Calculated properties

Within HSE, N on O's site in amorphous Ga-Zn oxide (Ga:Zn = 5:1) (at an O site originally bonded to Ga at 1.80 Å, Ga at 1.83 Å, Zn at 2.03 Å) (remark: a learned potential made the glass; not checked against measurements, and a related check on crystals missed; one site in one model) is found to have a transition level above valence band (+1/-1) of 2.04 eV.

A C atom (in C2H5S; bonded to 3 H and C) of the adsorbed product of the step OH* + EtSH → SEt* + H2O on In$_{2}$O$_{3}$(111) (bixbyite, hydroxylated, bridging OH: 3.4 nm⁻²) (coverage 0.56 per nm²) was studied in r²SCAN ΔSCF on r²SCAN+rVV10 geometries (remark: its lab check passed, but had no case like this; the product may have lower forms), where its core-level C 1s binding energy (from the vacuum level of the adsorbate-free surface, calibrated to one measured line) equals 289.18 eV.

An O atom (bonded to 4 La at 2.23 to 2.73 Å; 1.6 Å into the amorphous La2O3 from the interface) in a stack of amorphous La$_{2}$O$_{3}$ on an amorphous SiO$_{2}$ substrate was studied in PBEsol ΔSCF on HSE06 geometries (remark: atoms' shifts narrowly missed their lab check; one small model of the interface), where its core-level O 1s binding-energy shift (relative to the mean line inside the amorphous La2O3) equals 0.42 eV, its initial-state part of the O 1s shift (relative to the mean line inside the amorphous La2O3) equals 0.26 eV and its final-state (screening) part of the O 1s shift (relative to the mean line inside the amorphous La2O3) equals 0.16 eV.

Within RPBE on r²SCAN geometries, W diffusion by exchange with a vacancy in Nb$_{4}$N$_{3}$ (I4/mmm) (on Nb's site, paired with a vacancy of Nb) (remark: not checked against measurements; activation energies built on it missed their lab check) is found to have a migration barrier (within the (001) plane) of 3.57 eV, a upper bound on the migration barrier (in all three dimensions) of 4.34 eV and a top of the highest hop in which the guest moves (above the lowest guest-vacancy pair) of 3.52 eV.

Within PBE0-D3(BJ)/SMD//B3LYP-D4 with no outer waters, the aqueous conversion of [Hf(CO3)(OH)2(H2O)3] (pentagonal bipyramidal, singlet, ligand bound by 2 O) to [Hf(HCO3)(OH)3(H2O)2] (octahedral, singlet, ligand bound by 1 O, protonated at O) (balanced by liquid water; ligand, in any protonation state: carbonate) (remark: not checked against measurements) is found to have a standard Gibbs energy change at 25 °C of -7.0 kJ/mol.

Within CCSD(T)//ωB97X-D3(BJ), the gas-phase ligand-exchange reaction BCl$_{3}$ + SiH$_{4}$ → BHCl$_{2}$ + SiH$_{3}$Cl (remark: not checked against measurements) is found to have a reaction enthalpy at 298 K of -14.1 kJ/mol.

Within r²SCAN-D4//ωB97X-D3(BJ), the reaction BBr$_{3}$(thf)(g) + e⁻ → BBr$_{3}$⁻(g) + THF(g) (thf: tetrahydrofuran) (remark: not checked against measurements) is found to have a thermochemical threshold energy at 0 K of -0.28 eV.

Within harmonic transition-state theory on optB88-vdW//rev-vdW-DF2, the dissociation of adsorbed MoO$_{2}$Br$_{2}$ into adsorbed MoOBr$_{2}$ and O on Si-precovered Mo(110) (10.7 Si atoms per nm²) (1.12 nm² cell) (remark: the same calculation in rev-vdW-DF2 missed its lab check on clean surfaces' barriers; the barrier may be far too high, as the path may not begin at the reactant's lowest pose; only an estimate, as no saddle converged; may be too fast, as any rise to the separated fragments isn't counted) is found to have a log10 of the reaction probability per collision from the gas (300 °C) of 0.0.

An O atom (bonded to H and C, and to Ga of the surface) of intact adsorbed EtOH on bare GaAs(110) (coverage 0.74 per nm²) was studied in r²SCAN ΔSCF on r²SCAN+rVV10 geometries (remark: not checked against measurements), where its core-level O 1s binding-energy shift (relative to O bonded to H and C in gaseous EtOH) equals -0.36 eV, its initial-state part of the O 1s shift (relative to O bonded to H and C in gaseous EtOH) equals 2.39 eV and its final-state (screening) part of the O 1s shift (relative to O bonded to H and C in gaseous EtOH) equals -2.75 eV.

The reaction HfCp(NMe2)3 → C11H22HfN3* + H* (by C-H scission; HfCp(NMe2)3 = (cyclopentadienyl)tris(dimethylamido)hafnium) at a full inhibitor layer of trimethylamine (bound by NMe3 → C3H8N* + ½ H2; 3.2 per nm²) on bare Ru(0001) surface (1.57 nm² cell) was studied in rev-vdW-DF2//r²SCAN+rVV10 (remark: not checked against measurements; an unconfirmed saddle; the inhibitors move aside, over an unknown barrier), where its transition-state energy (relative to the separated reactants) equals 0.83 eV, its activation barrier (from the adsorbed state) equals 1.54 eV and its shift of the transition-state energy by the inhibitor (inhibited less uninhibited surface, each at its best site) equals 3.16 eV.

gaseous Zr(SiH3)Cl2 (name: dichloro(silyl)zirconium) was studied in ωB97M-V//ωB97X-D3(BJ) (remark: not checked against measurements), where its adiabatic electron affinity equals 1.80 eV.

Within HSE, the [010]-axis (301) symmetric tilt GB in rutile-structured TiO$_{2}$ (remark: from thin grains and few k-points, so it can be tenths of an eV off; may depend on the cell's size) is found to have a computed band gap of 3.56 eV, a highest occupied level relative to the bulk valence band maximum of -0.09 eV and a lowest empty level relative to the bulk conduction band minimum of 0.08 eV.

Within r²SCAN+rVV10, butanal adsorbed on dried amorphous SiO2, with strained, exposed Si and 1.4 free OH per nm² (coverage 0.69 per nm², intact) (remark: one small patch, and a learned potential made the glass; the surface is metastable, as it has a lower form; at best metastable, as a reacted form is lower in r2SCAN+rVV10) is found to have a net Bader charge on the adsorbate of 0.03 e and a vacuum level shift on adsorption of -1.18 eV.

the gas-phase reaction Hf(MeCp)2Me(OMe) + NH3 → Hf(MeCp)2Me(NH2) + MeOH was studied in ωB97M(2)//ωB97M-V (remark: not checked against measurements; the barrier from the reactants' complex may be much higher), where its activation enthalpy at 298 K (one step, from separated reactants) equals 73.9 kJ/mol.

The reaction Hf* + 4 F* + 2 H2(g) → Hf vacancy + HfH2F2(g) + 2 HF(g) at a top Hf atom (originally bonded to 6 F) on (100) surface of HfF$_{4}$ (1.52 nm² cell) was studied in RPBE//r²SCAN+rVV10 (remark: r2SCAN+rVV10 missed its lab check on which materials etch), where its overall reaction energy per atom removed equals 4.97 eV.

P21/c-ZrO$_{2}$ (clamped to the polar phase's (111) plane at +2% biaxial strain, in its own lowest orientation) was studied in HSE06 on r²SCAN+rVV10 geometries (remark: not checked against measurements), where its energy relative to the polar Pca21 film equals -16.4 meV per formula unit.